Pd2AuBi in Fm-3m by HSE06 => calculated band gap 0.00 eV